Simulation summary

crystal & space group & theory & remark & θD from elastic constants [K] \\
\hline
Ti3MoCo2Ge3 & Amm2 & SevenNet-0 (machine-learned potential) & - & 299.4 \\
Sr3Mn2NiO9 & P-3m1 & PET-OMat-S (machine-learned potential) & - & 493.4 \\
Cu3Nb2O8 & P-1 & HSE06 & not the ground state & 467.3 \\
Mg3HfTi2Pd6 & Cmmm & MACE-MPA-0 (machine-learned potential) & - & 237.8 \\
CaZrAs2O8 & C2/m & PBEsol & - & 410.2 \\
Y2SbTe & P4/mmm & PBEsol & - & 266.3 \\
Ca2GeO4 & Fddd & r2SCAN & - & 482.4 \\
Ag3PtAu4Al8 & P1 & PET-OMat-S (machine-learned potential) & - & 222.8 \\
MgAlGaSe2Te2 & C2 & r2SCAN & - & 223.0 \\
Pb4CdS5 & I4 & PBEsol & - & 216.9 \\
SrCa5Ir2O12 & P1 & MACE-MPA-0 (machine-learned potential) & - & 366.7 \\
Zr2Mn3Ge4 & Fmmm & MACE-MPA-0 (machine-learned potential) & - & 424.3 \\
La2Zr2BiSb & Fmm2 & r2SCAN & - & 223.6 \\
Na2Sc2Ti3SnO12 & R3 & MACE-MPA-0 (machine-learned potential) & - & 557.3 \\
CaSn4Se6 & Cmm2 & PBEsol & - & 200.9 \\
Cu3AgBi2O6 & P21/c & PBEsol & - & 231.1 \\